Calculated properties

initially bare 4H-SiC(11-20) after adsorption of 3.7 I per nm², 1.07 nm² surface cell
functional: r²SCAN+rVV10
remark: from a provisional projection
ICOHP_avg,before of retained C–Si back bonds for surface C that ends up bonded to 1 added I: -8.53 eV
mean ICOHP of remaining carbon–silicon back bonds after the modification at surface C attached to 1 added I: -7.06 eV